Simulation summary

Ge2 Si2 Ti1 V1 [F222] by PBE => density of states within about 0.2 eV of the Fermi energy 0.361 states/eV per atom
MnP-type NiSi [Pnma], -0.8% (001) biaxial strain by PBEsol => density of states within about 0.2 eV of the Fermi energy 0.269 states/eV per atom, strain energy E_s 1.574 meV atom⁻¹, mean in-plane normal stress in the tension-positive convention -2.471 GPa
Pd1 Pt3 [Cmmm], ε_[100] = +0.5%, uniaxial by PBEsol => density of states within about 0.2 eV of the Fermi energy 1.823 states/eV per atom, strain energy E_s 0.190 meV atom⁻¹, σ (uniaxial, tension positive) 0.854 GPa
Heusler Co2VSi by PBEsol => density of states within about 0.2 eV of the Fermi energy 0.991 states/eV per atom, Fermi velocity averaged over the Fermi surface 1.887 10⁵ m/s, spin polarisation of the electronic states near the Fermi level 32.79 %, highest spin magnetic moment among all atomic sites 1.008 Bohr magnetons
ordered Hf0.5Zr0.5N [P4/mmm], ε_[100] = -2%, uniaxial by rev-vdW-DF2 => density of states within about 0.2 eV of the Fermi energy 0.304 states/eV per atom, Fermi velocity averaged over the Fermi surface 10.19 10⁵ m/s, strain energy E_s 5.141 meV atom⁻¹, σ (uniaxial, tension positive) -7.253 GPa
Ru2AsS [Pmm2], at 15 GPa by PBEsol+SOC => density of states within about 0.2 eV of the Fermi energy 0.520 states/eV per atom, Fermi velocity averaged over the Fermi surface 3.751 10⁵ m/s
Sn2 Sr1 [P6/mmm] by SCAN => density of states within about 0.2 eV of the Fermi energy 0.452 states/eV per atom
Co1 Cu1 Pd1 [P-3m1] by LAK => density of states within about 0.2 eV of the Fermi energy 0.656 states/eV per atom, spin polarisation of the electronic states near the Fermi level -58.08 %, highest spin magnetic moment among all atomic sites 2.097 Bohr magnetons